Ni$_2$CeP$_2$ (I4/mmm, #139) by DFT (LDA) → density of states within about 0.2 eV of the Fermi level 1.194 states/eV per atom
Ga$_2$Co (Cmcm, #63), (001)-oriented surface, t$_{film}$ = 6.9 Å by DFT (PBEsol) → density of states within about 0.2 eV of the Fermi level 0.690 states/eV per atom
Al$_2$ZnAu$_8$ (P$\bar{1}$, #2), (100)-oriented surface, t$_{film}$ = 9.0 Å by SOGGA (remark: doubtful: the cells may differ in a second way, such as a distortion that only some of them made, so their differences needn't come from the stated change) → density of states within about 0.2 eV of the Fermi level 0.289 states/eV per atom
RuPd2NiGe2 (P42/nmc), (100) surface, 5.5 Å film by DFT (r2SCAN) → density of states within about 0.2 eV of the Fermi level 0.625 states/eV per atom